formula & space group & system & method & remark & result \\
\hline
AgCuNiSn & Pm & superlattice period 4 + 4 & MACE-MPA-0 (machine-learned potential) & - & formation energy 0.0 eV atom⁻¹ \\
HfTiTaNbN4 & P2/m & 1 + 1 superlattice & PBE & - & average DOS within approximately ±0.4 eV of the Fermi level 0.401 states/eV per atom \\
NbS2 & - & 2D slab, bilayer, parallel stacking, S above a hollow site & PBE+D3(BJ) & - & average DOS within approximately ±0.2 eV of the Fermi level 0.848 states/eV per atom; adhesion energy between the two layers 0.524 J m-2 \\
CoBr2 & - & 2D slab, bilayer, parallel stacking, Br over Co & rev-vdW-DF2 & - & E_vac − E_VBM 6.0 eV \\
TiCrN2 & P4/mmm & 1 + 1 superlattice & PBEsol & - & volume 9 Å3/atom \\
ZrSnS2Se2 & P222_1 & superlattice period 2 + 2 & PBE & - & average electron effective mass 0.59 m_e \\
Zn2C2Co3Ni3 & R-3m & superlattice period 1 + 1 & SevenNet-0 (machine-learned potential) & - & volume 11 Å3/atom \\
ordered Hf0.5Zr0.5N & C2/m & - & PBE & - & average DOS within approximately ±0.4 eV of the Fermi level 0.320 states/eV per atom \\
FeNiSeTe & P-6m2 & superlattice period 2 + 2 & PBE & - & average DOS within approximately ±0.4 eV of the Fermi level 1.002 states/eV per atom; near-EF spin polarization -35.00 %; largest local magnetic moment (spin contribution) 2.335 Bohr magnetons \\
Bi2S3 & - & sheet, two layers, parallel, S over Bi & LDA (VWN) & - & calculated bandgap 0.7 eV \\
NbSSe & - & sheet & r2SCAN & doubtful & vacuum work function 6.0 eV \\
GaS & - & 2D slab, double layer, 180° relative rotation, S facing a hollow of the other layer & PBE+D3(BJ) & - & adhesion energy between the two layers 0.278 J m-2 \\